DFT results

An Y dopant on a Si site in 4H-SiC (4H polytype, quasi-cubic (k) Si site, neutral, 1 unpaired electron, 1e20 defects/cm³, averaged over directions) was studied in HSE06 (partly with r²SCAN force constants) + T-matrix and Boltzmann transport (remark: the same calculation in r2SCAN missed its lab check; leaves out scattering by the defect's spin or reorientation; rough, as its electronic state depends on the k-points), where its lattice thermal conductivity at room temperature with a boundary scattering length of 20 nm equals 24.9 W/mK, its lattice thermal conductivity at room temperature with a boundary scattering length of 100 nm equals 51.1 W/mK and its lattice thermal conductivity at room temperature with a boundary scattering length of 1000 nm equals 78.4 W/mK.